First-principles data

Compound	Symmetry	Case	Theory	Remark	Result
[MoCl(OH)(H$_{2}$O)$_{4}$]⁺ cation in water	-	quartet state, octahedral geometry	ωB97M-V/SMD//B3LYP-D4 with no outer waters	-	WBO(Mo–Cl) 0.62; Wiberg index W_Mo–OH 0.69; smallest Wiberg bond order among the Mo–OH2 bonds 0.27; WBI_max(Mo–OH₂) 0.34
hafnium zirconate (HfZrO$_{4}$)	Cmmm	B at the Zr position (B$_\text{Zr}$), chemical potentials referenced to the elemental phases	rev-vdW-DF2 with HSE06 band edges	not checked against measurements	E$_{form}$ (E$_{F}$ at midgap) 5.58 eV; ground-state defect charge for E$_{F}$ − E$_{V}$ = E$_{g}$/2 -1 e
SrTiO$_{3}$ crystallized in a perovskite lattice	-	(111) film clamped to the lattice of LaNiO3, space group C2/m, pseudocubic axes a ≤ b ≤ c, single domain at 0 K and fixed strain	DFT-LDA	the same calculation in r2SCAN+rVV10 missed its lab check; functionals disagree over twofold along one direction; omits the quantum motion that keeps real SrTiO3 non-polar	isotropic average of the static dielectric tensor 169; out-of-plane static dielectric constant 203; ε$_{a}$(0) 164; static relative permittivity along the b axis 171; c-axis static κ 171
gas-phase reaction cyclo[CH2CH2CH2CH2CH2] → cyclo[CH2CH2CH2CH2CH] + H	-	-	RPBE//PBE0-D3(BJ)	-	ΔH$_{rxn}$ at 298 K 370.1 kJ/mol
chlorine substituted for molybdenum at the (103)[010] symmetrical tilt grain boundary in C11b-structured MoSi$_{2}$	-	solute at the Mo site with the most free volume, 1 atom per 0.99 nm²	r2SCAN meta-GGA	not checked against measurements	E$_{seg}$ vs. substitutional solute in bulk MoSi$_{2}$ (E$_{seg}$ < 0: segregation favored) -0.96 eV
pristine TiN(100)	-	reaction Mo(C6H6)2 → C12H11Mo* + H* (by C-H scission, on the surface's metal atoms) at a full inhibitor layer of bis(dimethylamino)dimethylsilane (bound by SiMe2(NMe2)2 → SiC4H12N* + C2H6N*; 1.1 per nm²), slab cell with a surface area of 1.78 nm²	optB88-vdW//r²SCAN+rVV10	not checked against measurements; a structure isn't fully relaxed; from a constrained structure, not a true saddle	E$_{TS}$ − E(separated reactants) 1.19 eV; transition-state energy difference between the inhibited and uninhibited surfaces (inhibited − uninhibited, each at its best site) 0.88 eV
atomic H on the Ni-terminated δ-Ni2Si(100) surface	-	axes b < a < c, 1.9 H atoms/nm², most stable site	rev-vdW-DF2	-	Δz of H from the topmost clean-surface atoms (positive outward) 0.83 Å; minimum H–Ni interatomic distance 1.65 Å; AIM atomic charge q_H -0.21 e
cleavage of the Si(OH)F-Si backbond by F⁻ in water on an edge of the H-capped Si10 cage model of Si(100)	-	microsolvated by 3 extra waters, 1 mol/L etchant, associative route	LC-ωPBE-D3(BJ)/SMD//B3LYP-D4	this method missed its lab check; no saddle was found, so a constrained structure stands in for it	Gibbs free energy of TS2 (Si–Si bond cleavage) relative to the separated reactants at 25 °C 51.4 kJ/mol
the sixth transition state in the aqueous cleavage of the Si-N bond of SiH(NH2)2-NHSiH3 (a cluster model of hydrogen-rich nitride or polysilazane) by acid hydrolysis with H3O⁺	-	3 further explicit waters, etchant at 1 mol/L, associative path; at this point: Si-N breaks	ωB97M-V/SMD//B3LYP-D4	-	Wiberg bond index (WBI) for the Si-N bond to the departing group 0.13; IAO charge on the central Si atom 1.56 e; intrinsic atomic orbital (IAO) charge of the departing nitrogen -1.00 e
aqueous [Mo(OH)4(H2O)2]	-	distorted octahedral, triplet	ωB97M-V/SMD//B3LYP-D4 with no outer waters	-	E$_{HOMO}$ -8.142 eV; LUMO energy level (E$_{LUMO}$, potentially a diffuse state) 0.595 eV; solvation free energy (continuum model) -195.0 kJ/mol; molecular dipole moment 12.81 D
CH$_{2}$CCCHCHCH(ads) on IrAl(110) with Al/Ir termination	-	-	RPBE//rev-vdW-DF2	the same calculation in rev-vdW-DF2 missed its lab check	formation energy referenced to gas-phase CH$_{4}$ and H$_{2}$ 8.40 eV
dried non-crystalline SiO$_{2}$ featuring exposed, strained Si sites and free OH groups at an areal density of 1.4 nm⁻²	-	inhibitor layer of (dimethylamino)trimethylsilane (bound by SiMe3(NMe2) → SiC3H9* + C2H6N*, opening a bond of the surface), slab cell with a surface area of 1.45 nm²	r²SCAN+rVV10	this method missed its lab check on layers' densities and losses; one more molecule would fit; one patch of a glass that a learned potential made; the slab has a lower form	number of molecules per unit area at saturation (until sites run out or further molecules gain over 1.0 eV less than the first) 0.7 molecules per nm²
Zr$_{2}$Al$_{2}$O$_{7}$ (amorphous)	-	reaction Al-O + NH3 → Al-NH2 + H-O of one molecule with one Al-O bond, for cleavage of one typical Al–O bond of length 1.96 Å, Al center bound to 5 O, departing O bound to 1 Al and 2 Zr, angles at O of 102° and 139° to the bond	PBE0-D3(BJ) on r²SCAN+rVV10 geometries	barely checked against measurements; a learned potential made the glass; other bonds change too; probably about 0.2 eV too low, to judge by coupled cluster on molecules; the search is unsure in glasses with a metal; the attacked bond doesn't fully break	transition-state energy relative to the gas-phase molecule and pristine glass 2.15 eV; activation energy relative to the molecule's lowest-energy state next to the bond 1.18 eV
perovskite SrTiO3 with 1 Zr for Ti in 4 formula units	-	(001) film at +2% biaxial strain, space group P1, pseudocubic axes a ≤ b	DFT (PBEsol)	the same calculation in r2SCAN+rVV10 missed its lab check; for one orientation of the dopants; the cell is polar, so this may be a frozen ferroelectric's response; r2SCAN+rVV10 missed a lab check of how strain shifts anatase's soft mode; omits the quantum motion that keeps real SrTiO3 non-polar	a-axis soft-mode frequency 67 1/cm; wavenumber of the soft transverse optical phonon polarised along b 57 1/cm; c-axis soft-mode frequency 114 1/cm; ratio of the soft-mode dielectric strength to the ionic permittivity along a 0.15; fraction of the b-axis ionic permittivity due to the soft mode 0.25; c-axis soft-mode contribution normalized to the c-axis ionic dielectric constant 0.25
wurtzite Al0.75Sc0.25N with Mg on 4.17% of the cation sites and O on 4.17% of the anion sites	-	stress-free, one quasi-random Al34Sc12Mg2N46O2 cell	r²SCAN+rVV10	not checked against measurements	unit-cell dimension a 3.227 Å; lattice constant c 5.004 Å
4H-carborundum	-	Nb at the C position (Nb$_\text{C}$), 4H crystal with 1E20 cm-3 defects of charge +2 and spin 2S = 1, Nb sitting off the k-type C lattice site, carrier-phonon scattering omitted	HSE06 (partly with r²SCAN force constants) + T-matrix and Boltzmann transport	the same calculation in r2SCAN missed its lab check on dopants that give free carriers; the defect's scattering is probably a little low; leaves out scattering by the defect's spin or reorientation; from a small supercell, whose images affect the defect strongly	average inverse relaxation time for phonon-defect scattering at 2 THz 1.1 ns⁻¹; average inverse relaxation time for phonon-defect scattering at 3 THz 8.8 ns⁻¹; average inverse relaxation time for phonon-defect scattering at 4 THz 110 ns⁻¹; average inverse relaxation time for phonon-defect scattering at 6 THz 190 ns⁻¹; average inverse relaxation time for phonon-defect scattering at 8 THz 210 ns⁻¹; average inverse relaxation time for phonon-defect scattering at 12 THz 230 ns⁻¹
the gas-phase protolysis Al(CH3)2Cl + H2O2 → Al(CH3)2(OOH) + HCl	-	-	ωB97M-V//ωB97X-D3(BJ)	-	heat of reaction ΔH at 298 K 16.8 kJ/mol; Δ$_{r}$G(100 °C, 1 bar) 25.9 kJ/mol; Δ$_{r}$G(200 °C, 1 bar) 28.1 kJ/mol; Δ$_{r}$G(300 °C, 1 bar) 30.0 kJ/mol; Δ$_{r}$G(400 °C, 1 bar) 31.8 kJ/mol
monoclinic zirconium oxide	P2$_{1}$/c	As at the O position (As$_\text{O}$), energetically preferred configuration in each charge state	r2SCAN meta-GGA	not checked against measurements	lowest principal value of the elastic dipole tensor for q = +1, E$_{F}$ = E$_{VBM}$ (positive = expansive) 11.8 eV; median eigenvalue of P$_{ij}$ for q = +1 and E$_{F}$ = E$_{v}$ (positive = lattice expansion) 14.6 eV; maximum principal elastic dipole, charge +1, E$_{F}$ − E$_{VBM}$ = 0 (positive for expansion) 23.4 eV
OH adsorbed on chlorinated m-HfO$_{2}$($\bar{1}$11) (2.3 nm⁻² terminal Cl, 6.9 nm⁻² bridging Cl)	-	non-dissociative adsorption, θ = 0.76 nm⁻²	ωB97M-V//r²SCAN+rVV10	not checked against measurements; a bond of the surface opens	energy of adsorption, negative when adsorption is favorable -1.90 eV
gaseous BiOF⁺	-	doublet, cation of: fluorooxobismuth	ωB97X-D3(BJ)	-	zero-point energy 0.093 eV
(100)-oriented AgCl surface	-	reaction Ag* + NH3(g) → Ag(NH3)* at a top Ag atom (originally bonded to 4 Cl), A = 1.81 nm² per surface cell	ωB97M-V//r²SCAN+rVV10	not checked against measurements; the whole slab distorted, so it may not be the real surface	reaction energy of ligand uptake -0.71 eV
gaseous Ir(CO)4	-	name: tetracarbonyliridium	ωB97M-V//ωB97X-D3(BJ)	not checked against measurements	first vertical ionization energy 7.21 eV; adiabatic IE 6.68 eV; electron affinity (vertical) 1.94 eV; EA_ad 2.80 eV; VDE (anion) 3.63 eV
reaction SiCl2SiCl3* → SiCl3* + SiCl2* on Si-terminated C54-TiSi2(111) precovered with 8.8 Si per nm²	-	lateral cell area: 1.36 nm²	RPBE//rev-vdW-DF2	not checked against measurements	reaction energy at infinite separation of the adsorbed species -0.14 eV
amorphous InGaZnO4 of low density (5.53 g/cm³)	-	Zn atom (neighbours O at 1.93, 1.95 and 1.98 Å; H at 1.70 Å; nearest metal Ga at 3.07 Å; 1.7 Å from the defect) at an O vacancy holding two H (charge 0; as two H on metals; the missing O was bonded to 2 In and 1 Zn; nearest metals In at 2.0 Å, Zn at 2.1 Å, In at 2.1 Å, Zn at 3.6 Å and Zn at 3.6 Å)	LAK ΔSCF on r²SCAN geometries	not checked against measurements; a learned potential made the glass	Zn 2p chemical shift in binding energy, referenced to the average of all Zn sites in the defect-free film 0.03 eV